Q: What does DFT-PBEsol give for Zr3Sb (I-4)?
A: The calculated band gap E_g is 0.0 eV.

Task: estimate the hybrid DFT (HSE06) result for TaAg6Sb (P4/mmm) (remark: doubtful: it relaxed to a cell whose proportions differ from the given one's by over 8%).
Answer: calculated band gap E_g 0.0 eV

Q: What does MN15-L give for Cs5AuAs2 (R-3m)?
A: The calculated band gap E_g is 0.7 eV.

Q: What does WC give for sodium iodate (Pm-3m)?
A: The calculated band gap E_g is 0.0 eV.

Q: What does revTPSS give for Hf2PtNiSi4 (Pm) ((001) plane strained biaxially by +1.5%)?
A: The calculated band gap E_g is 0.0 eV.

In experiments on Bi2GeO5 (orthorhombic, Cmc21), the optical gap is 3.35 eV (powder, nanostructure, from absorption edge near 370 nm, nanosheet microflowers, UV-vis diffuse reflectance).
Q: What does hybrid DFT (HSE06) give for Bi2GeO5 (Cmc21)?
A: The calculated band gap E_g is 3.7 eV.

Q: What does HSEsol give for C12H8N2O4 (P-1)?
A: The calculated band gap E_g is 3.4 eV.

Task: estimate the hybrid DFT (HSE06) result for RuIn3 (P42/mnm) (+0.5% axial strain in the [100] direction).
Answer: calculated band gap E_g 0.6 eV

Q: What does r2SCANh give for In3Al2As2Sb3 (R3m) (-2% biaxial strain in the (0001) plane)?
A: The calculated band gap E_g is 0.3 eV.

Task: estimate the M06 result for SiGe7 (P-4m2).
Answer: calculated band gap E_g 1.1 eV

In experiments on unstrained SiO2 (α-quartz, P3121), the band gap is 8.9 eV.
Task: estimate the hybrid DFT (HSE06) result for orthorhombic tridymite (SiO2) (C2221) (-1% uniaxial strain along [100]).
Answer: calculated band gap E_g 7.4 eV

Task: estimate the DFT (LDA) result for Sr2Ti2O5 (Pmmm).
Answer: calculated band gap E_g 0.0 eV